Calculated properties

## LaRuPtGe₂ (P4/nmm)
r²SCAN results
reflectance at 450 nm: 46 %
reflectance at 550 nm: 49 %
reflectance at 633 nm: 53 %
reflectance at 650 nm: 52 %

## Ti₂RuIr (Fm-3m), 193Ir Mössbauer spectroscopy
r²SCAN results
isomer shift (IS) at the Ir site relative to Ir metal: 1.51 mm/s
Mössbauer quadrupole splitting of iridium: 0.00 mm/s